Computed values

| compound | space group | case | method | average DOS within approximately ±0.4 eV of the Fermi level [states/eV per atom] |
|---|---|---|---|---|
| InB$_{4}$Sb$_{5}$ | No. 8 | - | r²SCAN+SOC | 0.090 |
| La$_{2}$PdZn | No. 11 | neutral palladium-site vacancy, 32-atom cell | r²SCAN+rVV10 | 0.960 |
| MgHfNi$_{4}$ | No. 216 | neutral nickel-on-magnesium antisite, 24-atom cell | AM05 | 0.792 |
| NbPd$_{5}$Al | No. 123 | neutral aluminum self-interstitial, 28-atom cell | optB88-vdW | 0.623 |